Sc2O3 in R-3c, Be at an interstitial site (Be_i) by r2SCAN (remark: with the framework broken) -> binding energy of an extra beryllium atom to the host lattice -3.11 eV